compound	symmetry	case	method	result
Ca2NiPd3Sn4	P-4m2, No. 115	-	DFT-r2SCAN	reflectivity for light of wavelength 450 nm 49 %; reflectivity for light of wavelength 550 nm 59 %; reflectivity for light of wavelength 633 nm 66 %; reflectivity for light of wavelength 650 nm 68 %
K2LaInBr6	P21/c	-	r2SCAN+rVV10	mean K Bader volume 22.5 Å³; mean La Bader volume 21.6 Å³; mean In Bader volume 31.1 Å³; mean Br Bader volume 43.7 Å³
La2Cu3AuGe4	P-4m2	-	DFT-r2SCAN	Au 5d orbital occupancy per atom 9.5; occupied Au 5d band center relative to the Fermi level -5.29 eV; Ge 4s orbital occupancy per atom 1.5; occupied Ge 4s band center relative to the Fermi level -8.67 eV; Ge 4p orbital occupancy per atom 3.0; occupied Ge 4p band center relative to the Fermi level -3.08 eV
Ni9S8	Fm-3m	-	DFT-r2SCAN	NN Ni–S separation 2.13 Å
Tl3RuCl7	Cm, No. 8	-	r2SCAN+rVV10 shifted to the HSE06 gap	refractive index at 4° from [001] at a wavelength of 589 nm 3.38; RI at 589 nm (almost normal to the bc plane) 2.19; refractive index along the b axis at 589 nm 2.66
MnRuSi2	P4/mmm	99Ru Mössbauer spectrum	DFT-r2SCAN	δ_IS (Ru, rel. to Ru metal) -0.40 mm/s; Mössbauer quadrupole coupling of ruthenium 0.04 mm/s; main component V_zz of the EFG tensor at Ru 0.54 ×10²¹ V/m²; quadrupole asymmetry parameter for ruthenium 0.00
Ti2PdZn	I4/mmm, No. 139	-	DFT-r2SCAN	color coordinate L* 76; a* (CIELAB colour) -1; colour coordinate b* 2; CIELAB chroma C* 2
Ba3SrP2N6	P-3m1, No. 164	-	DFT-r2SCAN	hole effective mass in the ab plane 0.71 mₑ; m_h* along c 10 mₑ